CN2Ta2V4 [#5] / SevenNet-0 (machine-learned potential) / lowest optical phonon at the zone centre (negative if imaginary) 86.56 cm⁻¹